transition-state theory on r2SCAN+rVV10 run on β-phase Si₃N₄(0001) with mixed surface termination, 6.0 NH₂ plus 6.0 NH per nm², etch step (*N)2(*NH)Si(NH2) + COF2(g) → (*N)2(*NH)SiF + NH2(COF)(g) (COF2 replacing NH2), cell area 1.50 nm² (remark: this method missed its lab check on barriers; a barrierless path may exist) finished: log10 of the rate per empty site in s⁻¹ for gas-phase reactant at 1 Torr crossing the barrier at 25 °C = -0.9, log10 of the rate per empty site in s⁻¹ for gas-phase reactant at 1 Torr crossing the barrier at 250 °C = -0.4, log10 of the rate per empty site in s⁻¹ for gas-phase reactant at 1 Torr crossing the barrier at 600 °C = -0.1, log10 of the rate constant (s⁻¹) from the adsorbed state at 25 °C = 1.9, log10 of the rate constant (s⁻¹) from the adsorbed state at 250 °C = 6.4, log10 of the rate constant (s⁻¹) from the adsorbed state at 600 °C = 8.8
PBE0-D3(BJ)//ωB97X-D3(BJ) run on gas-phase dissociation Hf(NMe2)(OH)2 → Hf(OH)2 + NMe2 (remark: not checked against measurements) finished: bond cleavage energy at 0 K = 3.84 eV